SrCaGa₂H₂F₈ (I4/mmm), (100) biaxial strain, ε = +1% / PBEsol / calculated band gap: 4.4 eV